{"formula": "Cu2Zn2MnZr", "sg": "Imm2, no. 44", "xc": "PET-OMat-S (machine-learned potential)", "volume per atom [Å³/atom]": 14.5}
{"formula": "Pt6Cu8SnPb", "sg": "P-1", "xc": "DFT-PBEsol", "volume per atom [Å³/atom]": 14.1}